| crystal | case | method | remark | molecular adsorption energy (negative if bound) [eV] |
|---|---|---|---|---|
| clean (110) facet of W | tris(tert-butoxy)(hydroxy)silane adsorbed on a full inhibitor layer of (dimethylamino)trimethylsilane (bound by SiMe3(NMe2) → SiC5H14N* + ½ H2; 2.0 per nm²), less one molecule per cell,, 1.48 nm² of surface per supercell | r²SCAN+rVV10 | not checked against measurements | -1.42 |
| alpha-cristobalite SiO2(101) with 4.9 surface hydroxyls per nm² present as single silanols | HfCl4 adsorbed on a full inhibitor layer of (dimethylamino)trimethylsilane (bound by SiMe3(NMe2) + H* → SiC3H9* + C2H7N; 2.5 per nm²), 1.63 nm² of surface per supercell | r²SCAN+rVV10 | not checked against measurements | -0.38 |
| amorphous Al2O3 with 7.2 OH per nm² | H2 adsorbed on a full inhibitor layer of butanoic acid (bound by nPrCOOH + OH* → C4H7O2* + H2O; 4.5 per nm²), 1.11 nm² cell | r²SCAN+rVV10 | this method missed its lab check on layers' densities and losses; one patch of a glass that a learned potential made; the reference surface relaxed to a lower form; the slab has a lower form | -0.09 |
| bare TiN(100) slab | Mo(CO)6 adsorbed on a full inhibitor layer of hexafluoroacetylacetone (enol) (bound by Hhfac → C5HO2F6* + ½ H2; 2.8 per nm²), 1.78 nm² of surface per supercell | rev-vdW-DF2//r²SCAN+rVV10 | not checked against measurements; its electronic state is in doubt | -0.33 |
| clean (111) facet of Cu | dicobalt hexacarbonyl tert-butylacetylene adsorbed, 1.48 nm² of surface per supercell | rev-vdW-DF2//r²SCAN+rVV10 | this method missed its lab check on desorption; a lower, reacted state exists; the adsorbed molecule has a nearly broken bond | -0.77 |
| amorphous HfO2 with 6.7×10¹⁴ OH/cm² | Hf(NO3)4 adsorbed on a full inhibitor layer of bis(dimethylamino)dimethylsilane (bound by SiMe2(NMe2)2 + H* → SiC4H12N* + C2H7N; 1.7 per nm²), 1.19 nm² of surface per supercell | HSE06-D3(BJ)//r²SCAN+rVV10 | not checked against measurements; one patch of a glass that a learned potential made | -0.66 |
| clean (0001) facet of Ru | H2O adsorbed on a full inhibitor layer of trimethylamine (bound by NMe3 → C3H8N* + ½ H2; 3.2 per nm²), 1.57 nm² of surface per supercell | optB88-vdW//r²SCAN+rVV10 | r2SCAN+rVV10 missed its lab check on layers' densities and losses; includes a rearrangement of the surface | -0.54 |
| clean (110) facet of Mo | MoO2Cl2 adsorbed on a full inhibitor layer of benzenethiol (bound by PhSH → C6H5S* + ½ H2; 2.0 per nm²), less one molecule per cell,, 1.54 nm² of surface per supercell | rev-vdW-DF2//r²SCAN+rVV10 | not checked against measurements | -4.32 |
| amorphous WO3 surface bearing 4.1 OH groups per square nanometer, a model of the native oxide on W metal | MoO2Cl2 adsorbed on a full inhibitor layer of butylphosphonic acid (bound by BuPO3H2 + OH* → PC4H10O3* + H2O; 1.4 per nm²), 1.46 nm² of surface per supercell | r²SCAN+rVV10 | not checked against measurements; includes a rearrangement of the surface; one patch of a glass that a learned potential made | -0.82 |
| w-CoO(0001) with a bridging OH density of 5.7 × 10¹⁴ cm⁻² (Co native oxide model) | tricarbonyl(trimethylenemethane)ruthenium adsorbed on a full inhibitor layer of ethanol (bound by EtOH + OH* → C2H5O* + H2O; 5.7 per nm²), less one molecule per cell,, 1.40 nm² of surface per supercell | HSE06-D3(BJ)//r²SCAN+rVV10 | not checked against measurements | -0.41 |
| hydrogen-passivated Si0.5Ge0.5(100)-(2×1) surface with a single H on every dimer atom | MoF6 adsorbed, 1.22 nm² of surface per supercell | r²SCAN+rVV10 | not checked against measurements; an electron probably moves on adsorption; one random arrangement of the alloy | -0.61 |
| amorphous Si3N4 with 4.3 NH2 and 4.3 NH per nm² | tricarbonyl(trimethylenemethane)ruthenium adsorbed on a full inhibitor layer of pinacolborane (bound by HBpin + H* → BC6H12O2* + H2; 1.7 per nm²), 1.16 nm² cell | rev-vdW-DF2//r²SCAN+rVV10 | not checked against measurements; one patch of a glass that a learned potential made; the slab has a lower form | -0.47 |